Simulation summary

Formula, System, Functional, Kinetic energy of the GeF2 along the normal (at 391.3 fs) [eV], Kinetic energy of the GeF2 along the normal (at 470.8 fs) [eV], Kinetic energy of the GeF2 along the normal (at 557.8 fs) [eV]
"initially bare Ge(100), with buckled dimers (p(2×2)), then modified (added HF: 6.3 per nm²)", "recoil ejection of GeF2 from the surface, kick along the outward normal to the group GeF2 as a whole, which has 2 Ge-Ge bonds to the surface and whose Ge lies 3.38 Å below the highest atom, 1.28 nm² cell at 0 K, one trajectory after a recoil of 3.928 eV", r2SCAN molecular dynamics, 0.23, 0.20, 0.18